Calculated properties

compound & space group & case & method & remark & lattice thermal conductivity κ$_L$ at 200 K [W/m-K] & lattice thermal conductivity κ$_L$ at 400 K [W/m-K] & lattice thermal conductivity κ$_L$ at 600 K [W/m-K] \\
\hline
4H-SiC & No. 186 & La dopant on a C site (LaC), 4H, C(h) site, q = -1, La off-center, no phonon–carrier scattering, defect density 1e20 cm⁻³, orientational average & PBEsol (partly with r²SCAN force constants) + T-matrix and Boltzmann transport & the same calculation in r2SCAN missed its lab check on dopants that give free carriers; the defect's scattering is probably a little low; from a small supercell, whose images affect the defect strongly & 147 & 84.0 & 63.5 \\